{"compound": "Nb3S8Ta", "space_group": "R-3m", "method": "MACE-MPA-0 (machine-learned potential)", "remark": "doubtful: it includes the strain energy of another functional's geometry", "ΔH_mix relative to TaS2 (R-3m) and NbS2 (R-3m) [meV/atom]": -5.445}
{"compound": "NbS8Ta3", "space_group": "R-3m", "method": "mBEEF", "remark": "doubtful: it includes the strain energy of another functional's geometry", "ΔH_mix relative to TaS2 (R-3m) and NbS2 (R-3m) [meV/atom]": -2.319}